Calculations on the reaction HfCl* + F* + HCl(g) → HfCl2* + HF(g) at a top Hf atom (originally bonded to 6 F; already out on the surface, 6.3 Å from its lattice site) on fluorine-terminated m-HfO2(-111) with a F surface density of 18.3 nm⁻² (on a reconstructed surface, cell area 1.31 nm²) with rev-vdW-DF2//r2SCAN+rVV10 (remark: not checked against measurements; the surface has many rebuilt forms, and lower ones may exist; the surface is metastable, as it has a lower form) yield a reaction energy of ligand uptake of 0.26 eV.

With rev-vdW-DF2, we obtain for Si(CH3)2(CHCH2) on the θ-CuAl2(101) surface terminated by Al and Cu (remark: this method missed its lab check) a formation energy relative to CH4(g), SiH4(g) and H2(g) of 2.18 eV.